We ran LAK on r2SCAN geometries on an In atom (bonded to 4 O and 1 H; to 5 O without the defect; 1.98 Å from the defect) at an O vacancy holding one H (charge -1; as H on metal; the missing O was bonded to 3 In; nearest metals In at 2.1 Å, In at 2.2 Å, In at 2.3 Å, In at 2.6 Å and In at 3.6 Å) in a-InGaZnO (In:Ga:Zn = 10:1:1) (remark: such values missed their lab check, which had only other elements; a learned potential made the glass; it may ionize in a larger cell; metals trap two of the electrons, and in HSE06 such forms are almost never as stable as charge +1) and found that its quadrupole coupling C_Q of ¹¹⁵In is 236 MHz.
We ran r2SCAN-D4/SMD//B3LYP-D4 on the aqueous reaction H2SO4 + Sn(OH)2(CH3)(OSn(OH)2(CH3)) → Sn(OH)3(CH3) + Sn(OH)2(CH3)(OS(O)2(OH)) (undissociated molecules at 1 mol/L in pure water, no explicit solvent) (remark: checked against only a few measurements) and found that its Gibbs energy of reaction at 25 °C is -41.6 kJ/mol.
When (dimethylamino)trimethylsilane adsorbed on (101) face of α-cristobalite (SiO2) bearing 4.9 single silanol groups per square nanometer (1.63 nm² cell, gas at 10 Pa) is calculated with transition-state theory on optB88-vdW//r2SCAN+rVV10 (remark: not checked against measurements), the log10 of the equilibrium fractional coverage by the intact molecule, ignoring reactions (250 °C) is -3.2.
When C2H2 adsorbed on the silicon-terminated (021) face of the C49 polymorph of TiSi2 (a axis shortest, b axis longest) is calculated with rev-vdW-DF2 (remark: this method missed its lab check), the adsorption energy (negative if bound) is -2.42 eV and the formation energy (against CH4(g) and H2(g)) is 2.09 eV.
We ran HSE06 on r2SCAN geometries on Si substituting for C at the (0001) single Shockley-type stacking fault, (4,2) in Zhdanov notation, in SiC in P63mc, no. 186 (6H polytype, Zhdanov numbers counted towards the Si face, charge 0) (remark: not checked against measurements) and found that its segregation energy (on the site nearest the fault plane, negative if bound) is 0.000 eV.
When O-site vacancy in an amorphous InGaZnO4 model cooled at 3 K/ps (168-atom sample no. 2) is calculated with HISS + transition-state theory with r2SCAN prefactors (remark: a learned potential made the glass; not checked against measurements; corrected for the glass's own relaxation), the activation energy of the defect's diffusivity (charge +2, 100 to 400 °C) is 1.87 eV and the log10 of the diffusivity's Arrhenius prefactor in cm²/s (charge +2, 100 to 400 °C) is 1.0.
We ran one-shot HSE06 on r2SCAN+rVV10 orbitals and geometries on a freestanding ZrO2 membrane with (100) faces and 8 cation layers, derived from the tetragonal P42/nmc polymorph (indexed on a 3.6 × 3.6 × 5.2 Å cell, at +3% biaxial strain, bare) (remark: not checked against measurements; the film left that phase as it relaxed, and what it became depends on the search) and found that its excess energy per surface area (mean of both faces, relative to the equally strained crystal) is 1.152 J/m² and its energy relative to the bulk monoclinic (P21/c) phase without strain is 503.9 meV per cation.
When the isolated neutral Cu–Pt diatomic system (lowest electronic state found, relative to the separate atoms) is calculated with scalar-relativistic CCSD(T) (remark: not checked against measurements; lacks spin-orbit coupling, which matters here), the interaction energy (2 Å apart) is -1.546 eV and the interaction energy (2.2 Å apart) is -2.332 eV.